rock-salt magnesium oxide, $\mathrm{B_{Mg}}$–$\mathrm{Li_{Mg}}$, charge +1, spin 1/2, about Cs symmetry, nucleus: Mg with 6 O at 2.04 to 2.14 Å, 2.14 Å from the atom with the most spin, mean of 2 alike by PBEsol on HSE06 geometries (remark: HSE06, which gave the structure, may spread the hole too far) → quadrupole coupling eQVzz/h of ²⁵Mg 1.13 MHz, net spin on the atom (in its Voronoi cell) -0.003 electrons